1. Ca3PdGa3Ge2 (P31m), Sn substituting for Ge, 1 in 6: r²SCAN density of states within about 0.4 eV of the Fermi energy 0.330 states/eV per atom
2. Mg4YAu5 intermetallic (P4/mmm, No. 123), Ga dopant on an Au site (site 1 of 3), 1 of 20 replaced: r²SCAN density of states within about 0.4 eV of the Fermi energy 0.345 states/eV per atom